Calculated properties

alpha-Al2O3 [R-3c], C on O's site next to Zn on Al's site, in its lowest form at each charge / r²SCAN (remark: the supercell may bias an open shell's anisotropy; not checked against measurements) / min eig(Pij), elastic dipole tensor, q = +2, EF − E_VBM = 0 (positive for expansion): 5.7 eV / elastic dipole tensor, middle principal component, q = +2, EF at VBM, positive if the defect expands the lattice: 20.9 eV / highest elastic dipole principal value for the defect with charge +2, Fermi level at the top of the valence band (expansion positive): 25.4 eV
3C-SiC [F-43m, no. 216], V_Si-Te_Si pair, in the lowest form on its migration path / GGA-PBEsol (remark: depends on the cell's size; not checked against measurements) / P_min (q = 0), lowest principal value of the elastic dipole tensor Pij (P > 0 for expansion): -27.1 eV / intermediate principal elastic dipole component, charge 0 (sign convention: positive = expansive): 5.1 eV / maximum eigenvalue of the elastic dipole tensor Pij for q = 0 (positive = expansive): 11.6 eV
monoclinic ZrO2 [P21/c], Mg on Zr's site next to Ti on Zr's site, in its lowest form at each charge / DD-r²SCAN (remark: not checked against measurements) / min eig(Pij), elastic dipole tensor, q = -2, EF − E_VBM = 0 (positive for expansion): -12.7 eV / elastic dipole tensor, middle principal component, q = -2, EF at VBM, positive if the defect expands the lattice: -5.0 eV / highest elastic dipole principal value for the defect with charge -2, Fermi level at the top of the valence band (expansion positive): 0.3 eV
wurtzite GaN [P63mc, no. 186], V_N-Cd_Ga pair, in its lowest form at each charge / DD-r²SCAN (remark: not checked against measurements) / P_min (q = 0), lowest principal value of the elastic dipole tensor Pij (P > 0 for expansion): 1.0 eV / intermediate principal elastic dipole component, charge 0 (sign convention: positive = expansive): 4.5 eV / maximum eigenvalue of the elastic dipole tensor Pij for q = 0 (positive = expansive): 5.6 eV
wurtzite AlN [P63mc], Ge on Al's site next to Hf on Al's site, in its lowest form at each charge / r²SCAN (remark: not checked against measurements) / min eig(Pij), elastic dipole tensor, q = -1, EF − E_VBM = 0 (positive for expansion): 12.1 eV / elastic dipole tensor, middle principal component, q = -1, EF at VBM, positive if the defect expands the lattice: 23.5 eV / highest elastic dipole principal value for the defect with charge -1, Fermi level at the top of the valence band (expansion positive): 26.5 eV
monoclinic HfO2, Cu_i-Ca_Hf pair, in its lowest form at each charge / DD-r²SCAN (remark: the supercell may bias an open shell's anisotropy; not checked against measurements) / P_min (q = 0), lowest principal value of the elastic dipole tensor Pij (P > 0 for expansion): 8.5 eV / intermediate principal elastic dipole component, charge 0 (sign convention: positive = expansive): 14.9 eV / maximum eigenvalue of the elastic dipole tensor Pij for q = 0 (positive = expansive): 22.0 eV
low quartz (SiO2), Mg_Si-Ga_Si pair, in its lowest form at each charge / DD-r²SCAN (remark: the supercell may bias an open shell's anisotropy; not checked against measurements) / P_min (q = 0), lowest principal value of the elastic dipole tensor Pij (P > 0 for expansion): -8.0 eV / intermediate principal elastic dipole component, charge 0 (sign convention: positive = expansive): 3.3 eV / maximum eigenvalue of the elastic dipole tensor Pij for q = 0 (positive = expansive): 9.9 eV